Calculated properties

compound	symmetry	system	method	ML-potential V_Be hopping barrier E_mig for the easiest percolating pathway [eV]
ScBe4C2N	R3m	ion: Be, by: vacancy, directions: 1	a learned potential (on structures that it relaxed and DFT didn't)	0.70